- low-density a-InGaZnO4 (ρ = 5.24 g/cm³), O atom (neighbours Ga at 1.85 Å (which has 4 O), Zn at 1.96 Å (3 O), Ga at 1.97 Å (5 O); 3.08 Å from the defect) at an O vacancy holding one H (charge 0; as H on metal; the missing O was bonded to 2 In and 2 Zn; nearest metals In at 2.0 Å, Zn at 2.2 Å, Zn at 2.2 Å, In at 2.2 Å and Ga at 2.7 Å): HSE06 on r2SCAN geometries (remark: a learned potential made the glass; it may ionize in a larger cell; this form is never the stable one in HSE06) l = 0 component of the spin population in the atom's PAW augmentation sphere 0.008 electrons, p-orbital spin population in the atom's PAW sphere 0.060 electrons